{"compound": "(100)-oriented orthorhombic Sr2Ge surface", "system": "top layer Sr, then Sr, from the bulk band edges", "method": "HSE06", "electron affinity (EA) [eV]": 1.52}